Simulation summary

## Au7Cu in C2/m, neutral Au vacancy (site 3 of 4), 24-atom cell
DFT (PBE) results
average DOS within approximately ±0.4 eV of the Fermi level: 0.294 states/eV per atom